DFT results

With PBEsol with a finer k-mesh on r2SCAN+rVV10 geometries, we obtain for the short-circuited Ru/wz-Zn0.67Mg0.33O/Ru heterostructure with all layers (0001)-oriented (8 cation planes thick, ordered alloy with zigzag chains of the rarer cation, hcp Ru strained to fit the film, abrupt single-domain model) (remark: the same calculation in r2SCAN+rVV10 missed its lab check; a band edge is near the Fermi level in r2SCAN+rVV10, so carriers may spill into the film; includes any change in the interface's bonding) a ΔΦ_B for electrons (P away from electrode − P toward electrode) of -0.91 eV.
With TASK on r2SCAN+rVV10 geometries, we obtain for a shorted capacitor of wurtzite Al0.67Sc0.33N (0001) between Pt(111) electrodes (8 cation planes thick, ordered alloy with zigzag chains of the rarer cation, fcc Pt strained to fit the film, abrupt single-domain model, with Ta in place of the metal of the electrode's first plane at its top interface, at the bottom electrode) (remark: the same calculation in r2SCAN+rVV10 missed its lab check; an electrode reconstructed; includes any change in the interface's bonding) a ΔΦ_B for electrons (P away from electrode − P toward electrode) of -0.40 eV.
With r2SCAN+rVV10, we obtain for a shorted FeCAP made of (001)-oriented Pca21 Hf0.5Zr0.5O2 and Mo(110) electrodes (8 cation planes thick, ordered alloy, bcc Mo strained to fit the film, single domain, polarization counted from cubic fluorite, with Si in place of all the outermost cations at its top interface, at the top electrode) (remark: this method missed its lab check; an interface reacted; includes any change in the interface's bonding) a ΔΦ_B for electrons (P away from electrode − P toward electrode) of 0.74 eV and a λ_eff of the electrode/film interface of 0.066 Å.
With LDA on r2SCAN+rVV10 geometries, we obtain for ferroelectric orthorhombic (Pca2_1) Hf0.5Zr0.5O2(001) sandwiched between short-circuited Si-terminated CoSi2(001) electrodes (8 cation planes thick, ordered alloy, fluorite-type CoSi2 strained to fit the film, abrupt single-domain model, polarization counted from cubic fluorite, with 1/2 O added for each outermost cation at its top interface, at the bottom electrode) (remark: the same calculation in r2SCAN+rVV10 missed its lab check; the electrode is strained by up to 5.1%; includes any change in the interface's bonding) a ΔΦ_B for electrons (P away from electrode − P toward electrode) of -0.24 eV.
Calculations on the short-circuited TiB2(0001)/Pca2_1-ZrO2(001)/TiB2(0001) heterostructure with each electrode terminated by its Ti plane (8 cation planes thick, AlB2-type TiB2 strained to fit the film, abrupt single-domain model, polarization counted from cubic fluorite) with PBEsol with a finer k-mesh on r2SCAN+rVV10 geometries (remark: the same calculation in r2SCAN+rVV10 missed its lab check; includes any change in the interface's bonding) yield a ΔΦ_B for electrons (P away from electrode − P toward electrode) of 0.32 eV.
Calculations on a shorted FeCAP made of (111)-oriented Pca21 HfO2 and Ru(0001) electrodes (6 cation planes thick, hcp Ru strained to fit the film, abrupt single-domain model, polarization counted from cubic fluorite, with 1/2 O removed for each outermost cation at its top interface, at the bottom electrode) with PBEsol with a finer k-mesh on r2SCAN+rVV10 geometries (remark: the same calculation in r2SCAN+rVV10 missed its lab check; includes any change in the interface's bonding) yield a ΔΦ_B for electrons (P away from electrode − P toward electrode) of -0.28 eV.
Calculations on a shorted capacitor of polar (Pca21) Hf0.5Zr0.5O2 (001) between W(110) electrodes (8 cation planes thick, ordered alloy, bcc W strained to fit the film, abrupt single-domain model, polarization counted from cubic fluorite, with 1 O removed for each outermost cation at its top interface, at the bottom electrode) with r2SCAN+rVV10 (remark: this method missed its lab check; includes any change in the interface's bonding) yield a ΔΦ_B for electrons (P away from electrode − P toward electrode) of -0.71 eV and a λ_eff of the electrode/film interface of -0.060 Å.
Calculations on a shorted capacitor of polar (Pca21) ZrO2 (001) between CoAl(110) electrodes (8 cation planes thick, CsCl-type CoAl strained to fit the film, abrupt single-domain model, polarization counted from cubic fluorite) with PBEsol on r2SCAN+rVV10 geometries (remark: the same calculation in r2SCAN+rVV10 missed its lab check; the electrode is strained by up to 6.5%; sensitive to spin; includes any change in the interface's bonding) yield a ΔΦ_B for electrons (P away from electrode − P toward electrode) of -1.05 eV.